With r2SCAN, without spin-orbit coupling, over all directions, we obtain for andalusite-type Al2GeO5 a me* of 0.43 m₀.

With r2SCAN+rVV10, we obtain for Li4Hf3S8 (#166) a me* of 0.69 m₀.